monoclinic ZrO$_2$ (P2$_1$/c), Ta$_\text{Zr}$-V$_\text{O}$, charge 0, spin 1/2, on the O site with 4 Zr at a mean 2.21 Å, about C1 symmetry, nucleus: Zr with 6 O at 2.08 to 2.22 Å, 3.34 Å from the atom with the most spin; HSE (remark: hardly checked against measurements for such a metal; the isotropic part lacks core polarization); axial ⁹¹Zr hyperfine coupling b (A∥ = a + 2b): -2.56 MHz